Computed values

compound; symmetry; system; functional; remark; ionization potential [eV]
orthorhombic CrAlSe3; Cmc2_1; nanosheet, 2-layer; hybrid DFT (HSE06); -; 6.29
rhombohedral ordered In0.5Ga1.5NAs; R3m; (11-20) surface plane, 3.6 Å slab; DFT (PBEsol); -; 5.40
trigonal MgZn2P2; P-3m1; (11-20) surface plane, 9.8 Å slab; WC; -; 4.62
orthorhombic gallium(III) arsenate; C222_1; (110) surface plane, 15.0 Å slab; DFT (LDA); -; 8.81
triclinic H3CdSI3; P1; nanosheet, 4-layer; HSE06+D3; doubtful; 4.97
trigonal Hf3S4Se2; P31m; nanosheet, 4-layer; HSEsol; doubtful; 6.43
niobium oxydibromide; -; nanosheet; DFT (LDA); -; 5.62
orthorhombic SrAuP; Immm; (100) surface plane, 4.3 Å slab; hybrid DFT (HSE06); -; 3.85
tetragonal ordered Cd0.5Zn0.5S; I-42d; (110) surface plane, 6.0 Å slab; hybrid DFT (HSE06); -; 6.59
scheelite-type SrZnF4; -; (001) surface plane, 11.6 Å slab; DFT (r2SCAN); -; 8.33
tetragonal K4AgCl5; I4; (100) surface plane, 4.8 Å slab; DFT (r2SCAN); -; 5.17
Pb3Sn2Se4Te; R3m; (11-20) surface, 8.6 Å film; HISS; -; 4.97
orthorhombic In5N2PAs2; Imm2; (100) surface plane, 7.8 Å slab; mBEEF; -; 5.38
monoclinic BaSn2Te3; C2/c; (100) surface plane, 14.0 Å slab; hybrid DFT (HSE06); -; 5.64
tetragonal aluminum orthoniobate; I4_1md; (100) surface plane, 9.7 Å slab; hybrid DFT (HSE06); -; 8.38
orthorhombic PbSbO2I; Cmcm; (100) surface plane, 11.5 Å slab; DFT (PBEsol); -; 5.98
monoclinic ordered GaTe0.25S0.75; Cm; nanosheet, 1-layer-thick film; HISS+SOC; doubtful; 5.89
trigonal RbPtO6I; P312; (11-20) surface plane, 7.8 Å slab; TM; -; 5.97
orthorhombic magnesium orthogermanate; Fddd; (001) surface plane, 13.5 Å slab; DFT (PBEsol); -; 6.78
monoclinic MnIrCl6; C2; nanosheet, 1-layer-thick film; HLE17; -; 8.52
Al2O3; P63/mmc; (10-10) surface, 5.2 Å film; DFT (r2SCAN); -; 6.79
tetragonal AgCd2GaSe4; I-42m; (100) surface plane, 9.0 Å slab; DFT (LDA); -; 5.79
monoclinic SnGe2SeTe2; Cm; (010) surface plane, 4.2 Å slab; DFT (PBEsol); -; 4.58
tetragonal KAg2SbSe4; I-42m; (100) surface plane, 10.5 Å slab; hybrid DFT (HSE06); -; 5.58
Mg2MnCl6; -; nanosheet; TASK; -; 7.35
tetragonal Rb2OsO4; I-42m; (101) surface plane, 15.2 Å slab; DFT (PBEsol); -; 4.05
tetragonal Pb4CdS5; I4; (110) surface plane, 12.9 Å slab; hybrid DFT (HSE06); -; 4.87
tetragonal Mg3MnO4; I4/mmm; (100) surface plane, 6.4 Å slab; r2SCAN+rVV10; not the ground state; 2.58
WMo2Se6; -; neutral Mo_Se (next to 2 Mo and 1 W) in a sheet, 27-atom supercell; LAK; doubtful; 4.47
Hf2Pt3S7Se3; Cm; sheet, 1 layer; r2SCAN+rVV10; -; 5.77
rhombohedral ordered Rb0.5Na0.5HgBr3; R-3; (11-20) surface plane, 10.7 Å slab; PBEsol+D3(BJ); -; 6.56
trigonal BaZn2Sb2; P-3m1; (11-20) surface plane, 9.1 Å slab; rMS-RPBEl; -; 3.36